the reaction MoOCl* → MoO* + Cl* on Mo(111) was studied in rev-vdW-DF2 (remark: this method missed its lab check), where its ETS − EIS, with the adsorbed reactant as initial state equals 0.33 eV. Within RPBE//rev-vdW-DF2, the reaction CHCO* → CH* + CO* on Ru(10-11) is found to have an ETS − EIS, with the adsorbed reactant as initial state of 0.18 eV.